Computed values

Task: estimate the r²SCAN+U result for MnMg3O4 (Cmmm, orthorhombic).
Answer: magnetic moment per atom 0.00 μB/atom

Task: estimate the r²SCAN result for CaSi6N8 (Imm2, orthorhombic).
Answer: magnetic moment per atom 0.00 μB/atom

Task: estimate the r²SCAN result for tetragonal double perovskite TaHoBa2O6 (remark: 4f moments left out).
Answer: magnetic moment per atom 0.00 μB/atom

Q: What does r²SCAN give for TiSc3N4 (Pm-3m, cubic)?
A: The magnetic moment per atom is 0.00 μB/atom.

Q: What does r²SCAN give for Zr4PdGa (I422)?
A: The magnetic moment per atom is 0.00 μB/atom.

Q: What does HSE06+D3 give for WN18 (P-3, trigonal)?
A: The magnetic moment per atom is 0.00 μB/atom.

Q: What does HSE06 give for Al5Sc3O12 (Ia-3d, cubic)?
A: The magnetic moment per atom is 0.00 μB/atom.

Q: What does r²SCAN give for Al2Ga2GeO8 (C2/m, monoclinic)?
A: The magnetic moment per atom is 0.00 μB/atom.